Computed values

According to MS-B86bl, the (001) surface plane of Pt$_{2}$Fe (space group I4/mmm, #139) (17.0 Å thin film) has an electronic DOS in a window of about ±0.2 eV centered on the Fermi energy of 0.665 states/eV per atom, a degree of spin polarisation around E$_{F}$ of -31.05 % and a largest local spin magnetic moment μ$_{spin}$ of 3.189 μ_B.